formula; symmetry; theory; average volume per atom [Å3/atom]
TiV7C8; Fm-3m; r²SCAN; 9.0